DFT results

baddeleyite-type HfO2, La_Hf–C_O complex, 4-fold Hf-coordinated O site, mean distance 2.20 Å, total magnetic moment 1 μB for q = -2 and 0 μB for q = -3, metastable configuration for q = -3 by DD-r²SCAN (remark: the pair isn't bound at some charges; such values missed their lab check) → PL FWHM (0 K, electron capture, initial charge -2) 0.47 eV
GaN, v_Ga–O_N complex, spin state with total moment 2 μB for defect charge 0 and 1 μB for defect charge -1 by DD-r²SCAN (remark: the spin is unsure; such values missed their lab check) → PL FWHM (0 K, electron capture, initial charge 0) 0.40 eV